We ran SevenNet-l3i5 (machine-learned potential) on CdHg$_{3}$Zn$_{3}$Te$_{7}$ (No. 160) (-2.4% biaxial strain in the (0001) plane) and found that its energy relative to the unstrained cell is 8.868 meV/atom and its mean in-plane stress, positive in tension is -1.804 GPa.